Simulation summary

Crystal & Symmetry & Method & Frequency of the lowest Γ-point optical mode (negative values denote imaginary frequencies) [cm^-1] \\
\hline
Cs2InYBr6 & Fm-3m & MACE-MPA-0 (machine-learned potential) & -29.50 \\